| Formula | Space group | Case | Functional | He Bader charge [e] | QTAIM atomic basin volume of He [Å^3] |
|---|---|---|---|---|---|
| ZrN | Fm-3m | He trapped at a vacancy of N, He next to 3 Zr and 3 N | DFT (r2SCAN) | -0.15 | 4.2 |